Calculated properties

We ran r2SCAN on a Ga atom (bonded to 5 O; 3.66 Å from the defect) at an O vacancy holding two H (charge 0; as two H on metals; the missing O was bonded to 3 Ga; nearest metals Ga at 1.9 Å, Ga at 2.2 Å, Ga at 2.6 Å, Ga at 2.7 Å and Ga at 2.9 Å) in amorphous Ga2O3 (remark: such values missed their lab check; a learned potential made the glass) and found that its ⁷¹Ga quadrupole coupling constant (C_Q) is 23.1 MHz and its electric field gradient asymmetry parameter is 0.70.
We ran LAK on r2SCAN geometries on a Ga atom (with a share of the trapped electrons; neighbours O at 1.89, 1.91 and 1.94 Å; nearest metal Ga at 2.72 Å; 1.71 Å from the defect) at an O vacancy (charge 0; the missing O was bonded to 2 Ga and 1 Zn; nearest metals Ga at 1.5 Å, Ga at 1.7 Å, Zn at 2.6 Å, Zn at 3.2 Å and Ga at 3.6 Å) in Ga-Zn-O in the amorphous phase (Ga:Zn at. ratio 2:1) (remark: such values missed their lab check; a learned potential made the glass; the sign means little, as η is near 1) and found that its ⁷¹Ga quadrupole coupling constant (C_Q) is 17.2 MHz and its electric field gradient asymmetry parameter is 0.92.
When a Ga atom (bonded to 4 O; 2.93 Å from the defect) at an O vacancy (charge 0; the missing O was bonded to 3 Ga; nearest metals Ga at 1.5 Å, Ga at 1.7 Å, Ga at 2.9 Å, Ga at 3.0 Å and Zn at 3.5 Å) in Ga-Zn-O in the amorphous phase (Ga:Zn at. ratio 5:1) is calculated with r2SCAN (remark: such values missed their lab check; a learned potential made the glass), the ⁷¹Ga quadrupole coupling constant (C_Q) is 8.9 MHz and the electric field gradient asymmetry parameter is 0.57.
We ran LAK on r2SCAN geometries on a Ga atom (bonded to 4 O; 3.92 Å from the defect) at interstitial H (charge -1; as a hydroxyl; nearest metals Ga at 2.3 Å, Ga at 2.6 Å, Zn at 2.6 Å, Ga at 2.7 Å and In at 2.9 Å) in a-In–Ga–Zn–O with cation ratio In:Ga:Zn = 3:2:1 (remark: such values missed their lab check; a learned potential made the glass; it may ionize in a larger cell; metals trap two of the electrons, and in HSE06 such forms are almost never as stable as charge +1) and found that its ⁷¹Ga quadrupole coupling constant (C_Q) is -20.9 MHz.